Simulation summary

1. anatase titanium dioxide (space group I4₁/amd, no. 141), nitrogen substitutional on oxygen next to a nitrogen substitutional on oxygen, charge -1, spin 1/2, about C1 symmetry, nucleus: Ti with 5 O at 1.92 to 2.00 Å and 1 N at 1.97 Å, 1.97 Å from the atom with the most spin: PBEsol on HSE06 geometries (remark: this charge is never the stable one) isotropic hyperfine parameter a for ⁴⁷Ti 2.77 MHz, ⁴⁷Ti anisotropic hyperfine coupling b (A∥ = a + 2b) 0.27 MHz, local spin population from Voronoi analysis -0.009 electrons